{"formula": "C15H16Cl4S2Sn", "sg": "No. 15", "xc": "r²SCAN+rVV10", "electrons per atom (filled shells, Sn 5s)": 1.1, "band centre from the valence band top (filled shells, Sn 5s) [eV]": -8.45, "electrons per atom (filled shells, Sn 5p)": 1.8, "electrons per atom (filled shells, C 2p)": 3.1, "electrons per atom (filled shells, H 1s)": 0.7, "band centre from the valence band top (filled shells, H 1s) [eV]": -5.60}
{"formula": "K2Pt(SeO3)2", "sg": "No. 12", "xc": "r²SCAN+rVV10", "electrons per atom (filled shells, O 2p)": 4.9, "band centre from the valence band top (filled shells, O 2p) [eV]": -3.85}
{"formula": "NbO2", "sg": "I41/a", "xc": "r2SCAN", "electrons per atom (filled shells, Nb 4d)": 2.8, "band centre from the valence band top (filled shells, Nb 4d) [eV]": -4.50, "electrons per atom (filled shells, O 2p)": 4.9, "band centre from the valence band top (filled shells, O 2p) [eV]": -5.04}
{"formula": "YZrIr2Ga4", "sg": "Amm2", "xc": "r2SCAN", "electrons per atom (filled shells, Y 4d)": 2.1, "band centre from the Fermi level (filled shells, Y 4d) [eV]": -2.82, "electrons per atom (filled shells, Zr 4d)": 2.9, "band centre from the Fermi level (filled shells, Zr 4d) [eV]": -2.22, "electrons per atom (filled shells, Ir 5d)": 8.0, "band centre from the Fermi level (filled shells, Ir 5d) [eV]": -2.74}
{"formula": "YNb2Si2", "sg": "No. 139", "xc": "r2SCAN", "electrons per atom (filled shells, Y 4d)": 2.0, "band centre from the Fermi level (filled shells, Y 4d) [eV]": -2.58, "electrons per atom (filled shells, Nb 4d)": 4.3, "band centre from the Fermi level (filled shells, Nb 4d) [eV]": -2.12, "electrons per atom (filled shells, Si 3p)": 3.0, "band centre from the Fermi level (filled shells, Si 3p) [eV]": -3.16}
{"formula": "C24H18N4O6PdS2", "sg": "No. 2", "xc": "r²SCAN+rVV10", "electrons per atom (filled shells, C 2p)": 2.8, "band centre from the valence band top (filled shells, C 2p) [eV]": -4.87, "electrons per atom (filled shells, O 2p)": 4.8, "band centre from the valence band top (filled shells, O 2p) [eV]": -3.20, "electrons per atom (filled shells, S 3p)": 1.7, "band centre from the valence band top (filled shells, S 3p) [eV]": -7.33}
{"formula": "PbAl3(BO3)4", "sg": "R32", "xc": "r2SCAN", "electrons per atom (filled shells, Pb 6s)": 1.5, "band centre from the Fermi level (filled shells, Pb 6s) [eV]": -6.06, "electrons per atom (filled shells, Pb 6p)": 0.9, "band centre from the Fermi level (filled shells, Pb 6p) [eV]": -4.60, "electrons per atom (filled shells, Al 3p)": 0.7, "band centre from the Fermi level (filled shells, Al 3p) [eV]": -5.67}
{"formula": "Ti4IrS8", "sg": "C2/m", "xc": "r2SCAN", "electrons per atom (filled shells, Ti 3d)": 2.8, "band centre from the Fermi level (filled shells, Ti 3d) [eV]": -3.35, "electrons per atom (filled shells, Ir 5d)": 7.6, "band centre from the Fermi level (filled shells, Ir 5d) [eV]": -3.75, "electrons per atom (filled shells, S 3p)": 4.5, "band centre from the Fermi level (filled shells, S 3p) [eV]": -4.14}
{"formula": "Li2SrPbBr6", "sg": "R3", "xc": "r²SCAN+rVV10", "electrons per atom (filled shells, Pb 6s)": 2.0, "band centre from the valence band top (filled shells, Pb 6s) [eV]": -6.34, "electrons per atom (filled shells, Pb 6p)": 1.3, "electrons per atom (filled shells, Br 4p)": 5.6, "band centre from the valence band top (filled shells, Br 4p) [eV]": -1.56}
{"formula": "ScMnIn5", "sg": "No. 123", "xc": "r2SCAN", "electrons per atom (filled shells, In 5p)": 2.1, "band centre from the Fermi level (filled shells, In 5p) [eV]": -3.42}
{"formula": "D022 VAl3", "sg": "I4/mmm", "xc": "r2SCAN", "electrons per atom (filled shells, V 3d)": 4.2, "band centre from the Fermi level (filled shells, V 3d) [eV]": -1.50, "electrons per atom (filled shells, Al 3p)": 2.2, "band centre from the Fermi level (filled shells, Al 3p) [eV]": -4.06}
{"formula": "NaMgAsTe3", "sg": "No. 11", "xc": "r²SCAN+rVV10", "electrons per atom (filled shells, Te 5p)": 4.7, "band centre from the valence band top (filled shells, Te 5p) [eV]": -1.91}
{"formula": "Ti6Pd5Sn", "sg": "Immm", "xc": "r2SCAN", "electrons per atom (filled shells, Sn 5p)": 3.2, "band centre from the Fermi level (filled shells, Sn 5p) [eV]": -3.46}
{"formula": "LuGeO3Cl", "sg": "No. 12", "xc": "r2SCAN", "electrons per atom (filled shells, Ge 4p)": 0.9, "band centre from the valence band top (filled shells, Ge 4p) [eV]": -4.12, "electrons per atom (filled shells, O 2p)": 5.0, "band centre from the valence band top (filled shells, O 2p) [eV]": -2.13, "electrons per atom (filled shells, Cl 3p)": 5.4, "band centre from the valence band top (filled shells, Cl 3p) [eV]": -1.96}
{"formula": "LaScGa2Al2", "sg": "No. 164", "xc": "r2SCAN", "electrons per atom (filled shells, La 5d)": 2.4, "band centre from the Fermi level (filled shells, La 5d) [eV]": -1.90, "electrons per atom (filled shells, La 4f)": 0.1, "band centre from the Fermi level (filled shells, La 4f) [eV]": -1.60, "electrons per atom (filled shells, Sc 3d)": 1.9, "band centre from the Fermi level (filled shells, Sc 3d) [eV]": -2.04}
{"formula": "La2Ni4AlSi3", "sg": "P-4m2", "xc": "r2SCAN", "electrons per atom (filled shells, La 5d)": 2.4, "band centre from the Fermi level (filled shells, La 5d) [eV]": -2.76, "electrons per atom (filled shells, La 4f)": 0.2, "band centre from the Fermi level (filled shells, La 4f) [eV]": -1.91, "electrons per atom (filled shells, Ni 3d)": 8.9, "band centre from the Fermi level (filled shells, Ni 3d) [eV]": -2.11}
{"formula": "Ba2PaPuO6", "sg": "P21/c", "xc": "r²SCAN+U", "electrons per atom (filled shells, Pu 6d)": 1.2, "band centre from the valence band top (filled shells, Pu 6d) [eV]": -4.39, "electrons per atom (filled shells, Pu 5f)": 5.3, "band centre from the valence band top (filled shells, Pu 5f) [eV]": -0.44, "electrons per atom (filled shells, O 2p)": 4.8, "band centre from the valence band top (filled shells, O 2p) [eV]": -3.84}
{"formula": "Sr2Cu6Ge2P3", "sg": "No. 139", "xc": "r2SCAN", "electrons per atom (filled shells, Cu 3d)": 9.7, "band centre from the Fermi level (filled shells, Cu 3d) [eV]": -3.38, "electrons per atom (filled shells, Ge 4s)": 1.6, "band centre from the Fermi level (filled shells, Ge 4s) [eV]": -8.95, "electrons per atom (filled shells, Ge 4p)": 3.4, "band centre from the Fermi level (filled shells, Ge 4p) [eV]": -3.27}
{"formula": "LiRhPdIn", "sg": "F-43m", "xc": "r2SCAN", "electrons per atom (filled shells, In 5p)": 2.1, "band centre from the Fermi level (filled shells, In 5p) [eV]": -2.93}
{"formula": "CaScIn2", "sg": "No. 225", "xc": "r2SCAN", "electrons per atom (filled shells, Sc 3d)": 1.8, "band centre from the Fermi level (filled shells, Sc 3d) [eV]": -1.58, "electrons per atom (filled shells, In 5s)": 1.4, "band centre from the Fermi level (filled shells, In 5s) [eV]": -5.70, "electrons per atom (filled shells, In 5p)": 2.6, "band centre from the Fermi level (filled shells, In 5p) [eV]": -2.15}
{"formula": "Cu2V3W(PO4)6", "sg": "No. 1", "xc": "r²SCAN+U", "electrons per atom (filled shells, P 3p)": 1.0, "band centre from the Fermi level (filled shells, P 3p) [eV]": -7.18, "electrons per atom (filled shells, O 2p)": 5.0, "band centre from the Fermi level (filled shells, O 2p) [eV]": -5.03}
{"formula": "Ba2CdIrO6", "sg": "Fm-3m", "xc": "r2SCAN", "electrons per atom (filled shells, Ba 5p)": 5.9, "band centre from the valence band top (filled shells, Ba 5p) [eV]": -11.34, "electrons per atom (filled shells, Cd 4d)": 9.9, "band centre from the valence band top (filled shells, Cd 4d) [eV]": -7.18, "electrons per atom (filled shells, Ir 5d)": 6.0, "band centre from the valence band top (filled shells, Ir 5d) [eV]": -4.99}
{"formula": "Tl5USe5", "sg": "No. 12", "xc": "r²SCAN+rVV10", "electrons per atom (filled shells, Tl 6s)": 1.8, "band centre from the valence band top (filled shells, Tl 6s) [eV]": -4.55, "electrons per atom (filled shells, Tl 6p)": 1.0, "electrons per atom (filled shells, U 6d)": 2.6, "electrons per atom (filled shells, U 5f)": 2.8, "band centre from the valence band top (filled shells, U 5f) [eV]": -0.75}
{"formula": "CaZrSb", "sg": "P4/nmm", "xc": "r²SCAN+rVV10", "electrons per atom (filled shells, Zr 4d)": 3.3, "band centre from the Fermi level (filled shells, Zr 4d) [eV]": -1.31, "electrons per atom (filled shells, Sb 5s)": 1.6, "band centre from the Fermi level (filled shells, Sb 5s) [eV]": -9.74, "electrons per atom (filled shells, Sb 5p)": 4.4, "band centre from the Fermi level (filled shells, Sb 5p) [eV]": -2.97}